1. Li2PtH4 (I4/mmm): PBEsol elastic constant C33 69.45 GPa, elastic constant C44 8.33 GPa, Poisson's ratio (Hill average) 0.303, longitudinal speed of sound in a polycrystal 3.255 km/s, transverse speed of sound in a polycrystal 1.729 km/s, elastic Debye temperature 274.3 K
2. Ge2Si (P3m1): GFN1-xTB (tight binding) elastic constant C33 134.6 GPa, elastic constant C44 33.17 GPa
3. GaAlN2 (P3m1): PBE elastic constant C33 377.9 GPa, elastic constant C44 97.07 GPa, Poisson's ratio (Hill average) 0.243, Vickers hardness (empirical estimate) 17.00 GPa, longitudinal speed of sound in a polycrystal 8.494 km/s, transverse speed of sound in a polycrystal 4.949 km/s
4. BiSbTe3 (R3m): LDA elastic constant C33 53.69 GPa, elastic constant C44 36.36 GPa, Poisson's ratio (Hill average) 0.246